NbS2 (niobium disulfide) in P-6m2, freestanding sheet, 3-layer
functional: r²SCAN+D3(BJ)
cleavage energy: 0.45 J/m²

InGa6P3NSb3 in Cm
functional: PET-OMat-S (machine-learned potential)
remark: doubtful: the cell and its end members may not have kept one structure
energy of mixing from InGa6P4Sb3 and InGa6N4Sb3 in the Cm structure: 33.79 meV/atom